| Compound | Symmetry | Case | Functional | Remark | Highest-frequency Γ mode without LO–TO splitting [1/cm] |
|---|---|---|---|---|---|
| Pb2Si3Sn3 | Amm2, no. 38 | under 2 GPa pressure | MACE-MPA-0 (machine-learned potential) | without LO-TO splitting | 351 |
| IrNiRu | I4mm, no. 107 | - | SevenNet-0 (machine-learned potential) | without LO-TO splitting | 232 |
| Li2O4SbTl | I-42m, no. 121 | - | HISS+SOC | without LO-TO splitting | 762 |
| CuGaI4 | I-4, no. 82 | under 1 GPa pressure | DFT-PBEsol | without LO-TO splitting | 214 |
| SbSeY2 | P4/mmm, no. 123 | - | MACE-MPA-0 (machine-learned potential) | without LO-TO splitting | 178 |
| NbRuIrCo | Pmmm | - | DFT (r2SCAN) | without LO-TO splitting | 207 |
| Rh2ScZr | P4/mmm, no. 123 | - | hybrid DFT (HSE06) | without LO-TO splitting | 277 |
| RuNi8 | I4/mmm | - | MACE-MPA-0 (machine-learned potential) | without LO-TO splitting | 244 |
| CuPdSc2 | Fm-3m, no. 225 | with the lattice vectors of Sc2PtPd | DFT-PBEsol | without LO-TO splitting | 237 |
| Co2MnZn4 | R-3m, no. 166 | - | MACE-MPA-0 (machine-learned potential) | without LO-TO splitting | 236 |
| AuHf2W | P4/mmm, no. 123 | - | DFT (LDA) | without LO-TO splitting | 170 |
| C40 VSi2 | P6222 | +2.25% shear strain between [11-20] and [1-100] | DFT-PBEsol | without LO-TO splitting | 428 |